First-principles data

At the PBEsol on r2SCAN geometries level, one impact of a neutral 25 eV Ar atom on clean Si(100) surface with the p(2×2) buckled-dimer reconstruction (incident along the normal, on a line that passes 1.31 Å from Si 0.7 Å below the top and 0.90 Å from Si 1.4 Å below the top, slab at 0 K) (remark: not checked against measurements; one trajectory, not a mean) shows an E(relaxed slab) + E(departed species at rest) − E(initial slab) − E(free projectile) of 1.03 eV.

At the LDA level, monoclinic (P21/c) HfO2 with Ba on 6.25% of the cation sites and compensating vacancies on 3.12% of the O sites (clamped to the polar phase's (001) plane at +2% biaxial strain, in its own lowest orientation, one quasi-random Hf30Ba2O62 cell) (remark: not checked against measurements) shows a shortest edge length of the pseudo-cubic unit cell of 5.072 Å, an intermediate pseudocubic lattice constant of 5.101 Å and a longest edge of the pseudocubic cell of 5.330 Å.

At the DD-PBE0 level, F_O in amorphous In-Ga-Zn-O (In:Ga:Zn = 1:2:1) (O site originally coordinated by three Ga at 1.88, 1.93 and 1.98 Å, Fermi level at the CBM, relative to ½F<sub>2</sub> and ½O<sub>2</sub>) (remark: a learned potential made the glass; not checked against measurements; one site in one model; includes a lasting rearrangement of the glass) shows a formation energy at charge -1 of 0.81 eV.

At the ωB97M-V/SMD//B3LYP-D4 level, the second transition state in the aqueous cleavage of the Si-F bond of Si(OSiH3)3-F (a cluster model of fluorinated SiO2) by water (helped by HF) (3 further explicit waters, etchant at 1 mol/L, associative path; at this point: Si-F breaks) shows a Si-F WBO (bond to leaving group) of 0.26, an IAO charge on the central Si atom of 1.90 e and a net atomic charge of the leaving F from IAO population analysis of -0.59 e.

According to harmonic transition-state theory on optB88-vdW//rev-vdW-DF2, CH<sub>2</sub>NH(a) → CH<sub>2</sub>N(a) + H(a) on the Al-terminated (001) face of θ-CuAl<sub>2</sub> (remark: the same calculation in rev-vdW-DF2 missed its lab check on barriers) has a log10 of the rate constant of the forward reaction in s⁻¹ at 200 °C of 0.9, a log10 of the rate constant of the forward reaction in s⁻¹ at 300 °C of 3.1, a log10 of the rate constant of the forward reaction in s⁻¹ at 400 °C of 4.7, a log10 of the reverse rate coefficient in s⁻¹ per surface site at 300 °C, for unit coverages of the reacting species of 5.3 and a reactive sticking coefficient at 300 °C (log10) of 0.0.

At the optB88-vdW//rev-vdW-DF2 level, SiICH<sub>3</sub>* → CH<sub>3</sub>* + SiI* on Si-terminated PtSi(011) (lattice parameters b < a < c) (remark: not checked against measurements) shows a ΔE<sub>rxn</sub> (species adsorbed separately) of -0.50 eV.

According to rev-vdW-DF2, SiH<sub>4</sub>* dissociation to SiH<sub>3</sub>* and H* on the Co/Si-terminated CoSi(100) surface at a preadsorbed Co coverage of 20.5 nm⁻² (slab area 1.17 × 10⁻¹⁴ cm² per cell) (remark: the barrier may be too low, as DFT didn't follow the whole path) has a length of the breaking Si-H bond in the transition state of 1.85 Å, an absolute value of the transition-state imaginary frequency, frozen slab of 161 cm⁻¹, a net QTAIM charge on the adsorbate in the transition state of -0.07 e and a ΔZPE‡ (forward) of -0.03 eV.

According to rev-vdW-DF2, Y on W's site beside a vacancy of S in free-standing monolayer 2H-WS2 (remark: a further charge may be stable) has a stable charge state at midgap Fermi level of -1 e.

At the r2SCAN+rVV10//rev-vdW-DF2 level, the SiHOCH(CH<sub>3</sub>)<sub>2</sub>(a) → SiOCH(CH<sub>3</sub>)<sub>2</sub>(a) + H(a) step on the C49-TiSi<sub>2</sub>(021) slab terminated by Si (bulk cell with a < c < b) (remark: the same calculation in rev-vdW-DF2 missed its lab check; the surface itself rearranges) shows an intrinsic activation energy of the surface step, from the adsorbed reactant of 0.18 eV.

According to LAK on r2SCAN geometries, an O atom (bonded to 1 In, 1 Ga and 1 Zn; 2.38 Å from the defect) at an O vacancy (charge 0; the missing O was bonded to 1 In, 1 Ga and 1 Zn; nearest metals Ga at 1.4 Å, Zn at 1.5 Å, In at 2.8 Å, Ga at 3.3 Å and Zn at 3.5 Å) in amorphous In-Ga-Zn oxide (In:Ga:Zn = 1:1:4) (remark: such values missed their lab check; a learned potential made the glass) has a ¹⁷O quadrupolar coupling constant C_Q of 3.44 MHz.

According to r2SCAN, interstitial H next to interstitial H in anatase TiO2 (I41/amd) (charge +2, C2h symmetry, local vibrational mode: the 2nd highest of 4, shared by the defect's H and H) has a fraction of the mode's kinetic energy on the other of the two defect H atoms of 0.70, a kinetic energy distribution (KED) fraction for one of the two H atoms in the defect of 0.25, a normalized kinetic energy distribution (KED) weight in the mode for a neighboring O atom 0.98 Å away from the defect's H of 0.04 and an angle of the mode eigenvector to the crystallographic c axis at the second of the defect's two hydrogen atoms of 84 deg.

At the r2SCAN level, a pair of substitutional aluminum (replacing iridium) and interstitial hydrogen atoms in Ir (Fm-3m) (supercell of 108 sites, pair distance 3.31 Å, 3 shared host neighbours, H with 6 neighbouring Ir) (remark: not checked against measurements) shows a binding energy E<sub>b</sub> (positive values indicate an attractive interaction) of 0.064 eV.

According to PBEsol on r2SCAN geometries, a recoiling Si atom in SiGe (F-43m) (bonded to 4 Ge, 144-atom cell at 0 K, kicked about 3° off [-1-1-1], 68° from pointing at a bonded neighbour, on a line that passes 2.1 Å from the Ge atom 4.1 Å ahead, one trajectory after a recoil of 9.95 eV) (remark: not checked against measurements) has a highest potential energy of any trajectory frame, referenced to the ideal crystal of 6.83 eV.

At the r2SCAN+rVV10 level, the reaction C3H9Si* + H2 → C3H10Si + H* at a full inhibitor layer of hexamethyldisilazane (bound by SiMe3(NHSiMe3) + H* → SiC3H9* + SiC3H11N; 2.7 per nm²) on amorphous Al<sub>2</sub>O<sub>3</sub> surface with an OH density of 7.2 nm⁻² (1.11 nm² of surface per supercell) (remark: one patch of a glass that a learned potential made; the slab has a lower form) shows a Si–H separation at the saddle point for the bond that forms of 1.79 Å, a H–O separation at the saddle point for the bond that forms of 1.07 Å, a H-H distance at the transition state, for a bond that the reaction breaks of 1.25 Å, a d<sub>TS</sub>(Si–O) of the bond cleaved in the reaction of 1.79 Å and a TS imaginary frequency (lower bound) of 761 cm⁻¹.

At the HSE06 on r2SCAN+rVV10 geometries level, GaN:Zn,Ta (16.7 and 8.33 cat%, respectively), layered hexagonal structure with the layers fixed flat (stress-free, Ga<sub>36</sub>Zn<sub>8</sub>Ta<sub>4</sub>N<sub>48</sub> SQS supercell, one configuration) (remark: not checked against measurements) shows a VBO vs. wurtzite phase, anion-site alignment of 0.03 eV and a conduction band minimum relative to that of the wurtzite phase, anion-aligned of -0.16 eV.

According to PBEsol on r2SCAN geometries, one excess La atom in hydrogenated a-SiCN at 39 at.% H (E<sub>F</sub> at midgap) (remark: not checked against measurements; the glass is a bond-switching model) has a ground-state charge state of 1 e.

According to DD-PBE0, one added water molecule (whole or as two hydroxyls) in amorphous Ga-Zn oxide (Ga:Zn = 2:1) (at a site beside a void where it rests at charge 0 as a whole molecule, with O bonded to Zn at 2.14 Å) (remark: a learned potential made the glass; not checked against measurements, and a related check on crystals missed; one site in one model; includes a lasting rearrangement of the glass) has an E<sub>2OH</sub> − E<sub>molecule</sub> of -0.05 eV.

At the r2SCAN + Landauer transport level, the Σ51 (117)[1-10] symmetric tilt grain boundary in rock-salt ZrN (remark: this method missed its lab check on pure metals' clean boundaries; may not be converged) shows a specific resistance (resistance × area) of 1.47 fΩ m², an average reflection probability R of 61.2 % and a Landauer conductance per unit area of 0.4159 ×10¹⁵ S/m².

At the DD-r2SCAN level, antisite N on the Ga sublattice in hexagonal GaN (μ<sub>tot</sub>(q = +3) = 1 μB, μ<sub>tot</sub>(q = +2) = 0 μB) shows a ΔQ (+3/+2) of 1.92 amu^½ Å and a peak atomic displacement for the +3/+2 charge-state pair of 0.16 Å.

According to scalar-relativistic ωB97M-V, an isolated neutral Sn–Sn atom pair (lowest electronic state found, relative to the separated-atom limit) (remark: not checked against measurements) has an interaction energy at a separation of 2.4 Å of -1.578 eV.

According to transition-state theory on rev-vdW-DF2//r2SCAN+rVV10, HfCl4 adsorbed on a full inhibitor layer of hexafluoroacetylacetone (enol) (bound by Hhfac + NH2* → C5HO2F6* + NH3; 1.7 per nm²) on amorphous Si3N4 with 4.3 NH2 and 4.3 NH per nm² (1.16 nm² cell, gas at 10 Pa) (remark: not checked against measurements; one patch of a glass that a learned potential made; the slab has a lower form; with estimated vibrations) has a log₁₀ of the equilibrium fractional surface coverage of the undissociated molecule at 250 °C, reactions excluded of -9.4.

According to ωB97M-V//ωB97X-D3(BJ), the gas-phase dissociation HfOF2⁻ → HfF2⁻ + O (remark: not checked against measurements) has a fragmentation energy at 0 K of 7.79 eV.

According to PBEsol on r2SCAN geometries, the model's only Mo atom bonded to nine Mo in the electrode in a stack of a-Al<sub>2</sub>O<sub>3</sub> between two Mo(110) contacts (6.2 extra O/nm²) (remark: atoms' shifts narrowly missed their lab check; one small model of the interface; the stack has a lower, rebuilt form) has a Mo 3d XPS chemical shift in the initial-state picture, measured from the mean line position inside the electrode of -0.12 eV.

At the r2SCAN+rVV10 level, anatase TiO<sub>2</sub>:In,W (2 In and 1 W at Ti sites, 8-formula-unit cell) (energetically preferred among sampled configurations, mechanically free, P1 structure, axes a ≤ b of the anatase parent cell) (remark: not checked against measurements; from finite fields, so perhaps 2-3% low) shows an optical dielectric constant along the a axis of 5.26, a bb component of the electronic dielectric tensor of 5.15 and an optical permittivity ε<sub>∞</sub> along c of 5.01.